Calculated properties

Compound; Space group; Method; Remark; net magnetization [μ_B/atom]
tetragonal NaNiO; #139; r2SCAN; the magnetic order is undecided; 0.3
tetragonal MgCd2ZnS4; #82; r2SCAN; -; 0.0
zinc blende TlSb; -; r2SCAN; -; 0.0
NbSiBr6Cl2; C2/m; r²SCAN+rVV10; -; 0.0